Simulation summary

r²SCAN+rVV10 with PBEsol's Born charges and ε∞ gives a perovskite CaTiO3 supercell of 8 formula units with 1 Ti replaced by In and another 1 by Ta (0 K clamped monodomain response, lowest-energy atomic arrangement found, zero-stress geometry in P1, axes apc ≤ bpc ≤ cpc) (remark: this method missed its lab check; the cell is polar, so this may be a frozen ferroelectric's response; r2SCAN+rVV10 overestimates undoped CaTiO3's permittivity) an isotropic average of the static dielectric tensor of 123, a static relative permittivity along the a axis of 158, an εb(0) of 118 and a static permittivity parallel to the c axis of 94.3. r²SCAN+rVV10 gives polar orthorhombic HfO2 with Ce substituting for 12.5% of the cations ((001) film, -2% biaxial strain, one Hf28Ce4O64 SQS) (remark: not checked against measurements) an orientationally averaged static dielectric constant, clamped cell of 22.1, an out-of-plane static relative permittivity of the film, strain-clamped of 24.0, a one third of the trace of the optical dielectric tensor of 5.03, an εa at fixed strain (static, long axis) of 19.4, an ε22^S (static) of 22.8 and a static dielectric constant parallel to the polarization axis c at constant strain of 24.0. r²SCAN+rVV10 with PBEsol's Born charges and ε∞ gives perovskite-phase BaTiO3 with Na occupying 2 of the Ba sites and Ta occupying 2 of the Ti sites in 8 formula units (one SQS configuration, stress-free cell, SG Cm, axes ordered a ≤ b ≤ c (pseudocubic), single domain, 0 K, fixed strain) (remark: this method missed its lab check; the cell is polar, so this may be a frozen ferroelectric's response; its force constants are noisier than usual) an isotropic average of the static dielectric tensor of 61.9, a static relative permittivity along the a axis of 73.3, an εb(0) of 73.3 and a static permittivity parallel to the c axis of 39.3. DFT-PBEsol predicts that yttrium-doped Hf0.25Zr0.75O2, monoclinic P21/c polymorph, 6.25% cation-site substitution, 1.56% of O sites vacant as compensation (relaxed lattice parameters and positions (zero stress), one Zr23Hf7Y2O63 SQS, no configurational averaging) has an orientationally averaged static dielectric constant, clamped cell of 19.6, a lowest eigenvalue of the clamped static dielectric tensor of 16.6, an intermediate principal static κ at fixed strain of 20.2 and a highest principal static k value at fixed strain of 22.0. r²SCAN+rVV10 with PBEsol's Born charges and ε∞ predicts that Sr4Zr3O10 (Ruddlesden-Popper) ((001) epilayer, in-plane strain +2%, space group P21/c, Ruddlesden-Popper prototype axes a ≤ b, monodomain, strain clamped, T = 0 K) (remark: not checked against measurements; the Ruddlesden-Popper cell can't hold tilts that may lower it) has an isotropic average of the static dielectric tensor of 38.0, an out-of-plane static dielectric constant of 19.5, a static relative permittivity along the a axis of 47.2, an εb(0) of 47.2 and a static permittivity parallel to the c axis of 19.5. DFT (LDA) gives a perovskite SrTiO3 supercell of 8 formula units with 1 Sr replaced by Bi and another 1 by Na (most stable configuration found, relaxed to zero stress, Pmm2, apc ≤ bpc ≤ cpc, single-domain at 0 K, fixed strain) (remark: the same calculation in r2SCAN+rVV10 missed its lab check; functionals disagree over twofold along one direction; functionals give different space groups; the cell is polar, so this may be a frozen ferroelectric's response; omits the quantum motion that keeps real SrTiO3 non-polar) an isotropic average of the static dielectric tensor of 308, a static relative permittivity along the a axis of 560, an εb(0) of 300 and a static permittivity parallel to the c axis of 66.1. r²SCAN+rVV10 with PBEsol's Born charges and ε∞ predicts that a SrTiO3–BaZrO3 perovskite superlattice with (111) orientation (superlattice of 2 and 2 alternating cation planes, stress-free, P1, pseudocubic a ≤ b ≤ c, clamped single domain at 0 K) (remark: this method missed its lab check; functionals disagree on how polar it is; the cell is polar, so this may be a frozen ferroelectric's response; omits the quantum motion that keeps real SrTiO3 non-polar) has an isotropic average of the static dielectric tensor of 338, a total (electronic + ionic) out-of-plane dielectric constant of 116, a static relative permittivity along the a axis of 331, an εb(0) of 334 and a static permittivity parallel to the c axis of 347. DFT (LDA) gives perovskite-phase BaTiO3 with Bi occupying 4 of the Ba sites and Sc occupying 4 of the Ti sites in 8 formula units (one SQS realization, stress-free, space group Cc, pseudocubic lattice axes a ≤ b ≤ c, monodomain at 0 K, mechanically clamped) (remark: the same calculation in r2SCAN+rVV10 missed its lab check; the cell is polar, so this may be a frozen ferroelectric's response) an isotropic average of the static dielectric tensor of 42.5, a static relative permittivity along the a axis of 52.3, an εb(0) of 52.3 and a static permittivity parallel to the c axis of 23.1.